compound	space group	case	functional	remark	result
otherwise H-covered 4H-SiC(000-1)	-	reaction SiH2(g) + CH3* → CH2(SiH3)* (insertion in a surface bond) at a surface C atom, a neighbouring C bears H, 0.98 nm² cell	RPBE//r2SCAN+rVV10	not checked against measurements; a structure isn't fully relaxed	TS energy vs. separated reactants 0.69 eV
gaseous SnF2Cl	-	name: chlorodifluorotin	ωB97X-D3(BJ)	-	Hirshfeld atomic charge of Sn 0.70 e; Hirshfeld charge q(F) per atom -0.28 e; Hirshfeld atomic charge of Cl -0.14 e; Hirshfeld spin population on the Sn atom 0.63; spin population (Hirshfeld) of each fluorine atom 0.10; Hirshfeld spin population on the Cl atom 0.17
InGaZnO₄	P2/m	gold in an interstitial position, cation-ordered structure, lowest-energy configuration along the migration path	DFT (r2SCAN)	depends on the cell's size; a rival form or path lies close; not checked against measurements	relaxation volume for q = +1, E_F at the VBM 26.6 Å^3; relaxation volume in charge state +1 with the Fermi level at the conduction band minimum 29.8 Å^3
a regular Si-O bond near the interface of SiO2 on Si(001)	-	0.7 Å into the amorphous SiO2 from interface 1, total charge 0, reaction: among the atoms of Si-O + H2, a step that breaks H-H and forms Si-H and O-H	HSE06 + transition-state theory with a kT/h prefactor	one path at one site in one model; a more direct path may be much lower; not checked against measurements	log₁₀ of the forward reaction rate (s⁻¹) including zero-point energy at 125 °C -15.5; log₁₀ of the forward reaction rate (s⁻¹) including zero-point energy at 400 °C -3.7; base-10 logarithm of the reverse rate constant (s⁻¹) including zero-point energy at 125 °C 6.7; base-10 logarithm of the reverse rate constant (s⁻¹) including zero-point energy at 400 °C 9.5
dissociation of adsorbed Al(C₂H₅)₂Br into adsorbed Al(C₂H₅)Br and C₂H₅ on the Al-terminated Al₃Ta(110) surface	-	-	RPBE//rev-vdW-DF2	this method puts whole depositions too far uphill	Δ_rE for separately adsorbed species 0.00 eV
gas-phase reaction MoCl5 + HOSiH2OSiH2OH → Mo(OSiH2OSiH2OH)Cl4 + HCl	-	path: proton relay through the neighboring OH; second reactant: a molecular model of a pair of neighbouring silanols; surface modeled: silica	r2SCAN-D4//ωB97X-D3(BJ)	not checked against measurements; the direct proton transfer may be lower	activation enthalpy ΔH‡ at 298 K for the doublet pathway from isolated reactants -22.3 kJ/mol
clean Mo(110) surface	-	O atom (bonded to H and C, and to 2 Mo of the surface) of intact adsorbed iPrOH, surface coverage 0.89 nm⁻²	r2SCAN+rVV10	-	internuclear distance of the oxygen-hydrogen bond 0.97 Å; internuclear distance of the oxygen-carbon bond 1.49 Å; smallest r(O–Mo) to a substrate atom 2.35 Å; longest O–Mo bond length to the surface 2.38 Å; height z (z = 0 at the top heavy atom of the adsorbate-free surface) 2.0 Å
bare Ir(111)	-	O atom (in MoO2; bonded to Mo) of the adsorbed product of the step MoO2Cl* → MoO2* + Cl* (earlier: MoO2Cl2 dissociates at its bond to Cl), coverage 0.98 per nm²	RPBE ΔSCF on r2SCAN+rVV10 geometries	not checked against measurements; the product may have lower forms	O 1s binding energy shift relative to O bonded to Mo in gas-phase MoO₂Cl₂ (work function of the adsorbate-free surface added) -3.79 eV
rutile GeO2	P42/mnm	N on O's site, charge -1, no free-carrier scattering, 1e20 defects/cm³	HSE06 (partly with r2SCAN force constants) + T-matrix and Boltzmann transport	the same calculation in r2SCAN missed its lab check on dopants that give free carriers; the defect's scattering is probably a little low	average phonon-defect scattering rate at 1.5 THz due to force-constant changes only 0.029 ns⁻¹; average phonon-defect scattering rate at 2 THz due to force-constant changes only 0.096 ns⁻¹; average phonon-defect scattering rate at 3 THz due to force-constant changes only 0.73 ns⁻¹; average phonon-defect scattering rate at 4 THz due to force-constant changes only 4.4 ns⁻¹; average phonon-defect scattering rate at 6 THz due to force-constant changes only 27 ns⁻¹; average phonon-defect scattering rate at 8 THz due to force-constant changes only 25 ns⁻¹
interstitial carbon impurity at the 61.9° asymmetrical (1 -5 5)/(-7 -1 1) boundary (Σ = 17) in CoSi₂ (fluorite structure)	-	site ranked 2 of 107 by stability with a machine-learned interatomic potential (1 = most stable), 0.99 solute atoms/nm²	PBEsol + Landauer transport	the same calculation in r2SCAN missed its lab check on pure metals' clean boundaries; may depend on the cell's size; may not be converged	increase in resistance-area product over the clean boundary -0.26 fΩ m²; resistance-area product 2.60 fΩ m²; mean probability of electron backscattering into the (1 -5 5) grain for incidence from that grain 67.7 %; mean probability of electron backscattering into the (-7 -1 1) grain for incidence from that grain 67.5 %; Landauer G/A 0.2604 ×10¹⁵ S/m²
wurtzite AlN with Zn on 6.25% of the cation sites and W on 2.08% of the cation sites	-	stress-free, one quasi-random Al44Zn3WN48 cell, lowest unconstrained path found for polarization reversal in 48 formula units	r2SCAN+rVV10	-	transition-state volume per cation 21.49 Å^3; c/a ratio at the transition state 1.617; calculated electronic band gap (at the transition state) 2.02 eV
wurtzite GaN	-	defect pair of substitutional tin on the gallium site and a gallium monovacancy, charge -1, spin 1/2, about C1 symmetry, nucleus: Ga with 4 N at 1.92 to 1.96 Å, 1.92 Å from the atom with the most spin, the higher in isotropic coupling's size of 2 such	r2SCAN on HSE06 geometries	-	⁶⁹Ga quadrupolar coupling constant C_Q 12.0 MHz; N↑ − N↓ in the atom's Voronoi cell -0.006 electrons
amorphous oxide with a metal composition of In:Ga:Zn = 3:2:1	-	O atom (bonded to 4 In; 3.26 Å from the defect) at an O vacancy (charge 0; the missing O was bonded to 2 In, 1 Ga and 1 Zn; nearest metals Zn at 1.7 Å, Ga at 1.7 Å, In at 2.6 Å, In at 3.0 Å and In at 3.7 Å)	DFT (r2SCAN)	such values missed their lab check; a learned potential made the glass	¹⁷O QCC (C_Q) 2.29 MHz; quadrupolar asymmetry parameter η_Q 0.79
interstitial H in a stack of monoclinic HfO2(010) between Mo(110) electrodes with 5.6 more O per nm²	-	located in the electrode at a distance of 3.3 Å from interface #1, areal concentration 9.4×10¹³ cm⁻²	LAK	one site in one model	Bader charge on H -0.64 e
bare TiN(100)	-	Xe atom (bonded to Ti of the surface) of reacted XeF2 (split into Xe (on Ti) and 2 × F (on Ti)), coverage 0.86 per nm²	r2SCAN on r2SCAN+rVV10 geometries	other products may be lower; the hole is probably overscreened in this small cell	final-state partial charge on Xe from Bader analysis, including the charge of the core hole 0.83 e; adsorbate Bader electron gain in the core-hole state (overstates charge transfer) 0.29
vapor-phase conversion of AlH(CH₃)₂ and SiCl₄ into AlH(CH₃)Cl and SiCl₃CH₃ by exchange of ligands	-	-	ωB97X-D3(BJ)	-	Δ‡S at 298 K and 1 bar (singlet PES, referenced to separated reactants) -185.7 J/(mol K); zero-point energy of the singlet transition state relative to the separated reactants 9.3 kJ/mol